{"formula": "GeLa2Ru", "sg": "#38", "xc": "PBE", "mass per unit volume [g cm⁻³]": 7.36, "E_compound − E_competing phases [meV atom⁻¹]": 66, "cohesive energy per atom [eV atom⁻¹]": 5.27, "DOS at the Fermi level [per eV per atom]": 0.64}